wurtzite GaN with Zn on 8.33% of the cation sites and Hf on 8.33% of the cation sites (stress-free, one quasi-random Ga40Zn4Hf4N48 cell, lowest unconstrained path found for polarization reversal in 48 formula units) was studied in PBEsol (remark: not checked against measurements), where its switching barrier equals 96.0 meV per formula unit.
HfO<sub>2</sub>:(Ga,Nb) in the polar Pca2₁ phase, on 12.5% and 12.5% of cation sites respectively (zero stress, one Hf<sub>24</sub>Ga<sub>4</sub>Nb<sub>4</sub>O<sub>64</sub> SQS supercell, coherent switching, oxygen moving across the cation planes, Pbcm pathway) was studied in r2SCAN+rVV10 (remark: not checked against measurements), where its switching barrier equals 140.3 meV per formula unit, its energy of the reversed state relative to the start, with the dopants left in place equals 3.3 meV per formula unit and its spontaneous polarization (half the charge switched along c) equals 79.1 μC/cm².
Within HSE06 on r2SCAN+rVV10 geometries, polar orthorhombic (Pca21) HfO<sub>2</sub> with Yb on 6.25% of the cation sites and compensating vacancies on 1.56% of the O sites (zero stress, one Hf<sub>30</sub>Yb<sub>2</sub>O<sub>63</sub> SQS supercell, coherent switching, oxygen moving across the cation planes, Pbcm pathway) (remark: not checked against measurements) is found to have a switching barrier of 196.4 meV per formula unit.
wz-Al<sub>0.67</sub>Sc<sub>0.33</sub>N with a cation-site Ga concentration of 16.7% (film orientation (0001), +3% biaxial strain, single quasi-random Al<sub>24</sub>Sc<sub>16</sub>Ga<sub>8</sub>N<sub>48</sub> supercell, lowest unconstrained path located for switching 48 formula units) was studied in LDA (remark: not checked against measurements), where its switching barrier equals 44.2 meV per formula unit.
Within PBEsol, wz-AlN with a cation-site Yb concentration of 16.7% (fully relaxed, one Al<sub>40</sub>Yb<sub>8</sub>N<sub>48</sub> SQS, lowest unconstrained polarization switching pathway found for 48 f.u.) (remark: not checked against measurements) is found to have a switching barrier of 71.9 meV per formula unit.
Within HSE06 on r2SCAN+rVV10 geometries, polar orthorhombic (Pca21) Hf0.25Zr0.75O2 with uncompensated vacancies on 1.56% of the O sites (stress-free, one quasi-random Zr24Hf8O63 cell, lowest unconstrained path found for polarization reversal in 32 formula units) (remark: not checked against measurements; a path that begins at a vacancy wasn't tried) is found to have a switching barrier of 47.5 meV per formula unit.
Within HSE06 on r2SCAN+rVV10 geometries, polar orthorhombic (Pca21) HfO2 with Sr on 3.12% of the cation sites and compensating vacancies on 1.56% of the O sites ((001) film at 0% biaxial strain, one quasi-random Hf31SrO63 cell, uniform polarization reversal with oxygen crossing the cation planes, through Pbcm) (remark: not checked against measurements) is found to have a switching barrier of 190.2 meV per formula unit.
Within PBEsol, polar orthorhombic (Pca21) Hf<sub>0.5</sub>Zr<sub>0.5</sub>O<sub>2</sub> with La on 6.25% of the cation sites and compensating vacancies on 1.56% of the O sites (film orientation (001), -3% biaxial strain, single quasi-random Hf<sub>15</sub>Zr<sub>15</sub>La<sub>2</sub>O<sub>63</sub> supercell, lowest unconstrained path located for switching 32 formula units) (remark: not checked against measurements; the path passes a structure below both polar states) is found to have a switching barrier of 23.7 meV per formula unit.
Within LDA, polar orthorhombic (Pca21) HfO<sub>2</sub> with Sc on 6.25% of the cation sites and compensating vacancies on 1.56% of the O sites ((001)-oriented film at -3% epitaxial strain, biaxial, one Hf<sub>30</sub>Sc<sub>2</sub>O<sub>63</sub> special quasirandom structure, uniform switching in which polar layers become spacers and vice versa) (remark: not checked against measurements) is found to have a switching barrier of 64.0 meV per formula unit, an energy of the reversed state relative to the start, with the dopants left in place of 20.7 meV per formula unit and a spontaneous polarization (half the charge switched along c) of 60.1 μC/cm².
polar orthorhombic (Pca21) HfO<sub>2</sub> ((111) film, +3% biaxial strain, lowest-barrier unconstrained switching path found, 32 f.u.) was studied in PBEsol (remark: not checked against measurements), where its switching barrier equals 26.5 meV per formula unit.
wurtzite GaN with Hf on 18.8% of the cation sites and compensating vacancies on 6.25% of the cation sites (stress-free, one quasi-random Ga36Hf9N48 cell, lowest unconstrained path found for polarization reversal in 48 formula units) was studied in r2SCAN (remark: not checked against measurements), where its switching barrier equals 63.3 meV per formula unit.
Within r2SCAN, Al,Ga-codoped polar orthorhombic (Pca2_1) ZrO<sub>2</sub> with Al on 6.25% and Ga on 6.25% of the cation sites and compensating vacancies on 3.12% of the O sites (zero stress, one Zr<sub>28</sub>Al<sub>2</sub>Ga<sub>2</sub>O<sub>62</sub> SQS supercell, coherent switching, oxygen moving across the cation planes, Pbcm pathway) (remark: not checked against measurements; the polar phase is strongly distorted; includes an atom's hop to another site) is found to have a switching barrier of 147.9 meV per formula unit, an energy of the reversed state relative to the start, with the dopants left in place of 23.8 meV per formula unit and a spontaneous polarization (half the charge switched along c) of 79.7 μC/cm².